{"compound": "AgLa6Mg5", "space_group": "Cmmm", "method": "PET-OMAD-S (machine-learned potential)", "remark": "doubtful: it relaxed to a cell whose proportions differ from the given one's by over 8%; without LO-TO splitting", "maximum zone-center phonon frequency (no LO-TO splitting) [cm⁻¹]": 211}
{"compound": "Mn4WTi5", "space_group": "P4/mmm", "method": "r²SCAN", "remark": "without LO-TO splitting", "maximum zone-center phonon frequency (no LO-TO splitting) [cm⁻¹]": 329}
{"compound": "HfPdNiAl", "space_group": "P-3m1", "method": "GGA-PBEsol", "remark": "without LO-TO splitting", "maximum zone-center phonon frequency (no LO-TO splitting) [cm⁻¹]": 349}
{"compound": "Ru2TaGe", "space_group": "I4/mmm", "method": "GGA-PBEsol", "remark": "without LO-TO splitting", "maximum zone-center phonon frequency (no LO-TO splitting) [cm⁻¹]": 225}
{"compound": "Ga5N2P3", "space_group": "Imm2", "method": "GGA-PBEsol", "remark": "without LO-TO splitting", "maximum zone-center phonon frequency (no LO-TO splitting) [cm⁻¹]": 567}
{"compound": "Ga6Te3SeS2", "space_group": "Cm", "method": "PET-OMat-S+D3(BJ) (machine-learned potential)", "remark": "without LO-TO splitting", "maximum zone-center phonon frequency (no LO-TO splitting) [cm⁻¹]": 310}
{"compound": "PdMnNb2", "space_group": "P4/mmm", "method": "PET-OMat-S (machine-learned potential)", "remark": "without LO-TO splitting", "maximum zone-center phonon frequency (no LO-TO splitting) [cm⁻¹]": 216}
{"compound": "SnPtMg2", "space_group": "P4/mmm", "method": "vdW-DF2", "remark": "without LO-TO splitting", "maximum zone-center phonon frequency (no LO-TO splitting) [cm⁻¹]": 250}